Formula; Space group; System; measured; Functional; Remark; Result
Y₂Cd₃O₆; R3m; -; -; MACE-MPA-0 (machine-learned potential); -; volume per atom 16.5 Å³/atom
B₄N₂PAs; Cm; -; -; DFT (PBEsol); -; near-Fermi-level density of states (DOS, window half-width ≈ 0.2 eV) 0.136 states/eV per atom
Sn₆AgPd; P1̄; -; -; SOGGA; doubtful: it includes the strain energy of another functional's geometry; E_form -0.17 eV/atom
ZrTi₂CrN₄; R3m; -; -; MACE-MPA-0 (machine-learned potential); -; lowest zone-centre optic mode frequency (negative when imaginary) 109.8 cm-1
Al₃Cu₃Ru; R3m; -; -; DFT (PBEsol); -; volume per atom 13.3 Å³/atom
Ba₄Sb₂S; I4/mmm; -; -; DFT (r2SCAN); -; E_form -1.51 eV/atom
LuScLa₂O₆; Pm; -; -; hybrid DFT (HSE06); -; theoretical minimum vertical band gap 5.079 eV
NiInLi₂F₈; Cmmm; -; -; DFT (PBEsol); -; largest local magnetic moment (spin contribution) 0.793 Bohr magnetons
PdY; Cmcm; with the lattice vectors of YCu; -; LDA (VWN); -; "near-Fermi-level density of states (DOS, window half-width ≈ 0.2 eV) 0.652 states/eV per atom; mean Fermi speed 4.910 10⁵ m/s"
Zn₄CdLi₃Pd₄Ba₄; R3m; -; -; DFT (r2SCAN); -; E_form -0.42 eV/atom
In₂Sc₂As₃F₃; C2; -; -; DFT (PBEsol); -; volume per atom 21.5 Å³/atom
ZnCu₂SiO₂Se₂; Fmm2; at a pressure of 8 GPa; -; optPBE-vdW; -; volume per atom 15.0 Å³/atom
Mo₂Sr₂NO₅; P4/mmm; -; -; vdW-DF3-opt1; -; near-Fermi-level density of states (DOS, window half-width ≈ 0.2 eV) 0.242 states/eV per atom
Ir4NiCu; P3m1; on the lattice of Co4NiCu; -; DFT (LDA); -; near-Fermi-level density of states (DOS, window half-width ≈ 0.2 eV) 0.862 states/eV per atom
ordered HfPdSi₀.₅Ge₁.₅; Amm2; -; -; DFT (LDA); doubtful: it includes the strain energy of another functional's geometry; E_form -0.48 eV/atom
C5FeO5; C2/c; -1% biaxial strain in the (001) plane; -; r2SCAN+rVV10; -; "elastic strain energy 0.177 meV/atom; average of the two in-plane principal stresses (tension taken as positive) -0.214 GPa"
Mn₃HgSe₃Te; P3m1; ferromagnetic (112̄0) sheets with alternating magnetization; -; DFT (LDA); -; net spin moment 0.00 Bohr magnetons per atom
ZnCd₂PbSe₄; Cm; -; -; hybrid DFT (HSE06); -; "density 5.702 g/cm3; average nearest-neighbour interatomic distance 2.588 angstrom; a 14.56 angstrom; unit-cell edge length b 8.556 angstrom; unit-cell parameter c 10.15 angstrom; lattice angle β of the conventional cell 131.5 deg"
AlScYLaO₆; R3; under biaxial strain of +0.8% in the (0001) plane; -; DFT (PBEsol); -; "a 5.553 angstrom; unit-cell parameter c 13.21 angstrom; density 5.590 g/cm3; average nearest-neighbour interatomic distance 2.015 angstrom; shortest Al nearest-neighbour distance 1.915 angstrom; longest Al–X distance (X = first-shell neighbor) 1.931 angstrom"
Pt₇PdW₂Mo₂; Pmm2; -; -; DFT (r2SCAN); -; longest Pt–X distance (X = first-shell neighbor) 2.824 angstrom
Ga₂MgO₄; Cmce; -; Ga2MgO4 (spinel, Fd-3m): refractive index = 1.88 (single crystal, at 600 nm, ellipsometry); HSE06+BSE; -; BSE refractive index at 589 nm 1.923
Fe₃UB₂; P6/mmm; -; -; DFT (r2SCAN); -; near-Fermi-level density of states (DOS, window half-width ≈ 0.2 eV) 0.445 states/eV per atom
PtZn8; I4/mmm; -; -; PET-OMAD-S (machine-learned potential); -; volume per atom 13.9 Å³/atom
Ga₂In₂Sc₃N₇; R3m; -; -; HLE16; -; harmonic mean of the directional hole effective masses 0.791 m_0
MgY2FeO6; C2/m; at 6 GPa; -; DFT (PBEsol); -; "near-Fermi-level density of states (DOS, window half-width ≈ 0.2 eV) 0.514 states/eV per atom; spin polarization near EF -100 %; largest local magnetic moment (spin contribution) 1.666 Bohr magnetons"
AgSbH₆; P4/mmm; ordered, space group P4/mmm, 33% unlike pairs; -; WC; -; near-Fermi-level density of states (DOS, window half-width ≈ 0.4 eV) 0.146 states/eV per atom
Sn₅Co₂Y₄; C2/m; under biaxial strain of +1% in the (010) plane; -; DFT (r2SCAN); -; "near-Fermi-level density of states (DOS, window half-width ≈ 0.4 eV) 0.615 states/eV per atom; elastic strain energy 2.106 meV/atom; average of the two in-plane principal stresses (tension taken as positive) 1.408 GPa"
BeSe₂; Pnnm; -; -; PBE0; -; volume per atom 17.5 Å³/atom
C₁₂H₂₄N₂S₂; P1̄; at a pressure of 1.5 GPa; -; r2SCAN+rVV10; -; harmonic mean of the directional hole effective masses 6.715 m_0
NaAg3HfTe4; P-43m; +2.4% uniaxial strain along [001]; -; DFT (PBEsol); -; average electron effective mass 0.53 m_0
AuIr₅; Cmmm; under biaxial strain of -1% in the (100) plane; -; DFT (r2SCAN); -; "near-Fermi-level density of states (DOS, window half-width ≈ 0.2 eV) 1.228 states/eV per atom; elastic strain energy 5.003 meV/atom; average of the two in-plane principal stresses (tension taken as positive) -5.397 GPa"
triclinic CaGe₂O₅; -; -; -; DD-RSH-CAM; -; theoretical minimum vertical band gap 6.363 eV